Q: What does HSE06 on r²SCAN geometries give for an O atom (bonded to 2 Ga and 1 Zn; to 1 In and 2 Ga without the defect; 2.88 Å from the defect) at interstitial H (charge -1; as a hydroxyl; nearest metals In at 2.5 Å, In at 2.6 Å, Zn at 2.6 Å, Zn at 2.8 Å and In at 2.9 Å) in amorphous phase of In-Ga-Zn-O with 1:1:2 cation stoichiometry (remark: such values missed their lab check; a learned potential made the glass; metals trap two of the electrons, and in HSE06 such forms are almost never as stable as charge +1; the sign means little, as η is near 1)?
A: The electric quadrupole coupling constant C_Q of the O-17 nucleus is -4.77 MHz.

Q: What does DFT-r2SCAN give for an O atom (bonded to 3 Ga; 2.52 Å from the defect) at an O vacancy (charge 0; the missing O was bonded to 4 Ga; nearest metals Ga at 1.3 Å, Ga at 1.6 Å, Ga at 2.3 Å, Ga at 2.3 Å and Ga at 3.4 Å) in amorphous InGaO_x (In/Ga = 1/5) (remark: such values missed their lab check; a learned potential made the glass)?
A: The electric quadrupole coupling constant C_Q of the O-17 nucleus is 5.99 MHz and the asymmetry η_Q of the quadrupole coupling tensor is 0.59.

Task: estimate the LAK on r²SCAN geometries result for an O atom (bonded to 2 In, 1 Ga and 1 Zn; 3.98 Å from the defect) at an O vacancy holding one H (charge +1; as H on metal; the missing O was bonded to 2 In and 1 Ga; nearest metals Ga at 1.6 Å, In at 2.1 Å, In at 2.9 Å, In at 3.1 Å and Ga at 3.2 Å) in amorphous In-Ga-Zn oxide (In:Ga:Zn = 4:2:3) (remark: such values missed their lab check; a learned potential made the glass).
Answer: electric quadrupole coupling constant C_Q of the O-17 nucleus 1.82 MHz

Q: What does DFT-r2SCAN give for an O atom (bonded to 3 In and 1 Ga; 3.81 Å from the defect) at an O vacancy holding one H (charge -1; as H on metal; the missing O was bonded to 2 In and 1 Ga; nearest metals Ga at 1.5 Å, In at 1.8 Å, In at 2.3 Å, Zn at 3.1 Å and Zn at 3.2 Å) in melt-quenched amorphous InGaZnO₄ (quench rate 3 K/ps) (remark: such values missed their lab check; a learned potential made the glass; it may ionize in a larger cell; metals trap two of the electrons, and in HSE06 such forms are almost never as stable as charge +1)?
A: The electric quadrupole coupling constant C_Q of the O-17 nucleus is -2.55 MHz and the asymmetry η_Q of the quadrupole coupling tensor is 0.35.

Q: What does LAK on r²SCAN geometries give for an O atom (bonded to 3 In and 1 Ga at 1.90 to 2.30 Å) in amorphous phase of In-Ga-Zn-O with 2:3:1 cation stoichiometry (defect-free, quenched sample 2) (remark: such values missed their lab check; a learned potential made the glass)?
A: The electric quadrupole coupling constant C_Q of the O-17 nucleus is -2.14 MHz.

Task: estimate the r²SCAN with semicore states result for an O atom (bonded to 1 Ga and 3 Zn at 1.91 to 2.05 Å) in amorphous phase of In-Ga-Zn-O with 2:1:2 cation stoichiometry (defect-free, quenched sample 2) (remark: such values missed their lab check; a learned potential made the glass).
Answer: electric quadrupole coupling constant C_Q of the O-17 nucleus -1.35 MHz

Q: What does HSE06 on r²SCAN geometries give for an O atom (bonded to 3 In and 1 Zn; 3.05 Å from the defect) at an O vacancy holding two H (charge +2; as one H on metal and a hydroxyl; the missing O was bonded to 3 In and 1 Zn; nearest metals In at 2.0 Å, In at 2.5 Å, In at 2.6 Å, Zn at 2.6 Å and In at 3.6 Å) in amorphous phase of In-Ga-Zn-O with 5:1:3 cation stoichiometry (remark: such values missed their lab check; a learned potential made the glass)?
A: The electric quadrupole coupling constant C_Q of the O-17 nucleus is -2.66 MHz.

Q: What does HSE06 on r²SCAN geometries give for an O atom (bonded to 2 In and 3 Zn at 2.07 to 2.60 Å) in amorphous InZnO_x (In/Zn = 1/2) (defect-free, quenched sample 1) (remark: such values missed their lab check; a learned potential made the glass)?
A: The electric quadrupole coupling constant C_Q of the O-17 nucleus is -2.78 MHz.

Q: What does LAK on r²SCAN geometries give for an O atom (bonded to 3 In; to 3 In and 1 Ga without the defect; 3.03 Å from the defect) at an O vacancy (charge +2; the missing O was bonded to 3 In; nearest metals In at 2.6 Å, In at 2.6 Å, In at 2.7 Å, In at 3.1 Å and In at 3.5 Å) in amorphous phase of In-Ga-Zn-O with 3:1:1 cation stoichiometry (remark: such values missed their lab check; a learned potential made the glass)?
A: The electric quadrupole coupling constant C_Q of the O-17 nucleus is 3.87 MHz.

Q: What does LAK on r²SCAN geometries give for an O atom (bonded to 2 In and 1 Ga; 2.41 Å from the defect) at interstitial H (charge -1; as a hydroxyl; nearest metals Ga at 2.4 Å, In at 2.5 Å, In at 2.8 Å, Ga at 2.9 Å and Ga at 3.0 Å) in amorphous InGaO_x (In/Ga = 1/2) (remark: such values missed their lab check; a learned potential made the glass; it may ionize in a larger cell; metals trap two of the electrons, and in HSE06 such forms are almost never as stable as charge +1)?
A: The electric quadrupole coupling constant C_Q of the O-17 nucleus is 4.85 MHz.

Q: What does DFT-r2SCAN give for an O atom (bonded to 3 In; 3.06 Å from the defect) at an O vacancy (charge +2; the missing O was bonded to 3 In; nearest metals In at 2.2 Å, In at 2.2 Å, In at 2.8 Å, In at 3.3 Å and In at 3.6 Å) in amorphous InZnO_x (In/Zn = 2/1) (remark: such values missed their lab check; a learned potential made the glass; includes a lasting rearrangement of the glass)?
A: The electric quadrupole coupling constant C_Q of the O-17 nucleus is 3.33 MHz and the asymmetry η_Q of the quadrupole coupling tensor is 0.31.

Q: What does LAK on r²SCAN geometries give for an O atom (bonded to 3 In; 3.27 Å from the defect) at interstitial H (charge -1; as a hydroxyl; nearest metals Zn at 2.4 Å, In at 2.7 Å, In at 2.8 Å, Ga at 2.9 Å and In at 3.1 Å) in amorphous phase of In-Ga-Zn-O with 2:2:1 cation stoichiometry (remark: such values missed their lab check; a learned potential made the glass; metals trap two of the electrons, and in HSE06 such forms are almost never as stable as charge +1)?
A: The electric quadrupole coupling constant C_Q of the O-17 nucleus is 3.85 MHz.

Q: What does LAK on r²SCAN geometries give for an O atom (bonded to 3 In and 1 Zn; 3.29 Å from the defect) at an O vacancy (charge +2; the missing O was bonded to 2 In and 1 Zn; nearest metals In at 1.9 Å, Zn at 2.0 Å, In at 2.2 Å, In at 3.0 Å and In at 3.2 Å) in amorphous InZnO_x (In/Zn = 5/1) (remark: such values missed their lab check; a learned potential made the glass; the structure isn't a minimum in HSE06)?
A: The electric quadrupole coupling constant C_Q of the O-17 nucleus is 2.37 MHz.

Q: What does DFT-r2SCAN give for an O atom (bonded to 1 In, 1 Ga and 1 Zn; 2.46 Å from the defect) at interstitial H (charge -1; as H on metal; nearest metals Zn at 1.5 Å, Ga at 2.1 Å, In at 2.6 Å, In at 3.2 Å and Ga at 3.5 Å) in amorphous phase of In-Ga-Zn-O with 2:1:1 cation stoichiometry (remark: such values missed their lab check; a learned potential made the glass; usually not the lowest form at this charge)?
A: The electric quadrupole coupling constant C_Q of the O-17 nucleus is 3.92 MHz and the asymmetry η_Q of the quadrupole coupling tensor is 0.35.

Task: estimate the LAK on r²SCAN geometries result for an O atom (bonded to 4 In at 2.15 to 2.24 Å) in amorphous InGaO_x (In/Ga = 1/1) (defect-free, quenched sample 4) (remark: such values missed their lab check; a learned potential made the glass).
Answer: electric quadrupole coupling constant C_Q of the O-17 nucleus 2.56 MHz

Q: What does LAK on r²SCAN geometries give for an O atom (bonded to 4 In; 3.85 Å from the defect) at an O vacancy holding two H (charge +2; as one H on metal and a hydroxyl; the missing O was bonded to 3 In; nearest metals In at 1.8 Å, In at 2.3 Å, In at 2.3 Å, In at 3.2 Å and In at 3.6 Å) in amorphous In-Ga-Zn oxide (In:Ga:Zn = 10:1:1) (remark: such values missed their lab check; a learned potential made the glass)?
A: The electric quadrupole coupling constant C_Q of the O-17 nucleus is 2.21 MHz.

Task: estimate the LAK on r²SCAN geometries result for an O atom (bonded to 3 Ga at 1.83 to 1.91 Å) (the lower in coupling of 2 such) in amorphous Ga2O3 (defect-free, quenched sample 2) (remark: such values missed their lab check; a learned potential made the glass).
Answer: electric quadrupole coupling constant C_Q of the O-17 nucleus 5.17 MHz

Q: What does DFT-r2SCAN give for an O atom (bonded to 1 Ga and 2 Zn; 2.67 Å from the defect) at interstitial H (charge -1; as H on metal; nearest metals Zn at 1.6 Å, Ga at 2.4 Å, Zn at 2.8 Å, Zn at 2.9 Å and Zn at 3.0 Å) in amorphous phase of In-Ga-Zn-O with 1:3:6 cation stoichiometry (remark: such values missed their lab check; a learned potential made the glass; usually not the lowest form at this charge)?
A: The electric quadrupole coupling constant C_Q of the O-17 nucleus is 4.40 MHz and the asymmetry η_Q of the quadrupole coupling tensor is 0.59.

Q: What does HSE06 on r²SCAN geometries give for an O atom (bonded to 1 In, 1 Ga and 2 Zn; 3.47 Å from the defect) at interstitial H (charge -1; as a hydroxyl; nearest metals Ga at 2.5 Å, Ga at 2.6 Å, Zn at 2.6 Å, In at 2.8 Å and Ga at 2.8 Å) in amorphous In-Ga-Zn oxide (In:Ga:Zn = 1:2:1) (remark: such values missed their lab check; a learned potential made the glass; it may ionize in a larger cell; metals trap two of the electrons, and in HSE06 such forms are almost never as stable as charge +1)?
A: The electric quadrupole coupling constant C_Q of the O-17 nucleus is 2.36 MHz.

Q: What does DFT-r2SCAN give for an O atom (bonded to 1 In, 1 Ga and 2 Zn; 3.16 Å from the defect) at interstitial H (charge -1; as a hydroxyl; nearest metals Zn at 2.2 Å, In at 2.4 Å, In at 2.6 Å, In at 2.7 Å and Ga at 3.0 Å) in amorphous phase of In-Ga-Zn-O with 3:1:2 cation stoichiometry (remark: such values missed their lab check; a learned potential made the glass; metals trap two of the electrons, and in HSE06 such forms are almost never as stable as charge +1)?
A: The electric quadrupole coupling constant C_Q of the O-17 nucleus is 1.86 MHz and the asymmetry η_Q of the quadrupole coupling tensor is 0.74.

Q: What does LAK on r²SCAN geometries give for an O atom (bonded to 4 Zn; 3.12 Å from the defect) at interstitial H (charge -1; as a hydroxyl; nearest metals Ga at 2.3 Å, Ga at 2.5 Å, Ga at 2.6 Å, Zn at 3.1 Å and Zn at 3.1 Å) in amorphous GaZnO_x (Ga/Zn = 1/2) (remark: such values missed their lab check; a learned potential made the glass; metals trap two of the electrons, and in HSE06 such forms are almost never as stable as charge +1)?
A: The electric quadrupole coupling constant C_Q of the O-17 nucleus is 4.42 MHz.

Q: What does HSE06 on r²SCAN geometries give for an O atom (bonded to 4 In; 3.58 Å from the defect) at interstitial H (charge -1; as H on metal; nearest metals In at 1.9 Å, In at 2.0 Å, In at 2.9 Å, In at 3.1 Å and In at 3.1 Å) in amorphous In2O3 (remark: such values missed their lab check; a learned potential made the glass; usually not the lowest form at this charge)?
A: The electric quadrupole coupling constant C_Q of the O-17 nucleus is 2.90 MHz.

Q: What does HSE06 on r²SCAN geometries give for an O atom (bonded to 3 Ga at 1.83 to 2.00 Å) in amorphous Ga-Zn oxide (Ga:Zn = 2:1) (defect-free, quenched sample 1) (remark: such values missed their lab check; a learned potential made the glass)?
A: The electric quadrupole coupling constant C_Q of the O-17 nucleus is 5.76 MHz.

Q: What does LAK on r²SCAN geometries give for an O atom (of a hydroxyl; neighbours In at 2.18 Å (which has 6 O), In at 2.21 Å (6 O); H at 0.980 Å; 0.98 Å from the defect) at interstitial H (charge -1; as a hydroxyl; nearest metals In at 2.3 Å, Zn at 2.4 Å, In at 2.6 Å, In at 2.7 Å and In at 3.4 Å) in amorphous phase of In-Ga-Zn-O with 4:1:1 cation stoichiometry (remark: such values missed their lab check; a learned potential made the glass; it may ionize in a larger cell; metals trap two of the electrons, and in HSE06 such forms are almost never as stable as charge +1; includes a lasting rearrangement of the glass)?
A: The electric quadrupole coupling constant C_Q of the O-17 nucleus is -5.72 MHz and the asymmetry η_Q of the quadrupole coupling tensor is 0.60.

Task: estimate the r²SCAN with semicore states result for an O atom (bonded to 1 In and 3 Zn at 1.93 to 2.12 Å) in amorphous In-Zn oxide (In:Zn = 1:3) (defect-free, quenched sample 4) (remark: such values missed their lab check; a learned potential made the glass).
Answer: electric quadrupole coupling constant C_Q of the O-17 nucleus -1.83 MHz

Task: estimate the LAK on r²SCAN geometries result for an O atom (bonded to 2 Ga and 2 Zn; 2.75 Å from the defect) at interstitial H (charge -1; as H on metal; nearest metals Zn at 1.6 Å, Ga at 2.6 Å, Zn at 2.6 Å, Zn at 3.0 Å and Ga at 3.1 Å) in amorphous GaZnO_x (Ga/Zn = 1/1) (remark: such values missed their lab check; a learned potential made the glass; usually not the lowest form at this charge).
Answer: electric quadrupole coupling constant C_Q of the O-17 nucleus -3.49 MHz

Q: What does DFT-r2SCAN give for an O atom (bonded to 1 In and 2 Ga; 2.91 Å from the defect) at an O vacancy holding two H (charge +2; as one H on metal and a hydroxyl; the missing O was bonded to 2 Ga and 1 Zn; nearest metals Ga at 1.9 Å, Ga at 2.0 Å, Zn at 2.9 Å, Ga at 3.3 Å and Ga at 3.3 Å) in amorphous phase of In-Ga-Zn-O with 1:3:2 cation stoichiometry (remark: such values missed their lab check; a learned potential made the glass)?
A: The electric quadrupole coupling constant C_Q of the O-17 nucleus is 5.64 MHz and the asymmetry η_Q of the quadrupole coupling tensor is 0.35.

Q: What does HSE06 on r²SCAN geometries give for an O atom (bonded to 1 In and 3 Zn; 3.68 Å from the defect) at an O vacancy (charge +2; the missing O was bonded to 3 In; nearest metals In at 2.3 Å, In at 2.5 Å, In at 3.0 Å, In at 3.2 Å and In at 3.3 Å) in amorphous phase of In-Ga-Zn-O with 5:1:6 cation stoichiometry (remark: such values missed their lab check; a learned potential made the glass; includes a lasting rearrangement of the glass)?
A: The electric quadrupole coupling constant C_Q of the O-17 nucleus is -1.47 MHz.

Q: What does LAK on r²SCAN geometries give for an O atom (bonded to 2 In and 1 Ga; 2.68 Å from the defect) at interstitial H (charge -1; as H on metal; nearest metals In at 1.8 Å, In at 2.2 Å, Ga at 2.3 Å, In at 2.6 Å and Ga at 3.5 Å) in amorphous In-Ga oxide (In:Ga = 2:1) (remark: such values missed their lab check; a learned potential made the glass; usually not the lowest form at this charge)?
A: The electric quadrupole coupling constant C_Q of the O-17 nucleus is 5.34 MHz.